- monoclinic HfO2, complex formed by N on the O site and La on the Hf site (N_O–La_Hf), charge -1, spin 1/2, on the O site with 4 Hf at a mean 2.20 Å, about C1 symmetry, nucleus: Hf with 6 O at 2.05 to 2.24 Å and 1 N at 2.24 Å, 2.24 Å from the atom with the most spin: r²SCAN on HSE06 geometries (remark: this charge is never the stable one) atomic spin population (Voronoi partitioning) -0.006 electrons